Simulation summary

Crystal, Theory, Remark, Result
isolated Co adatom on Cu(111) with 25% Ni in the top layer, r²SCAN+rVV10, the added element's arrangement is assumed, "nearest Ni neighbor distance at the minimum-energy binding site 2.22 Å; adatom height at the lowest-energy site, relative to the outermost atom of the clean surface 1.75 Å; Bader charge at the preferred adsorption site 0.23 e; absolute Hirshfeld spin moment of the adatom at its most stable site 2.25 Bohr magnetons"
isolated Ta adatom on Ni(111) under 1.5% biaxial tensile strain, RPBE, -, "nearest Ni neighbor distance at the minimum-energy binding site 2.26 Å; adatom height at the lowest-energy site, relative to the outermost atom of the clean surface 1.61 Å; Bader charge at the preferred adsorption site 0.82 e; absolute Hirshfeld spin moment of the adatom at its most stable site 0.20 Bohr magnetons; energy in the hcp hollow less that in the fcc hollow -0.116 eV"
"Mg/NiAl(110) (single adatom, bare surface)", r²SCAN+rVV10, -, "nearest-neighbor Ni distance at the saddle point of the minimum-barrier hop 2.30 Å; adatom height at the transition state of the easiest hop, relative to the clean surface's outermost atom 2.05 Å; net atomic charge from Bader analysis at the saddle of the easiest hop 1.05 e; unsigned Hirshfeld spin moment of the adatom in the transition state for the easiest hop 0.24 Bohr magnetons"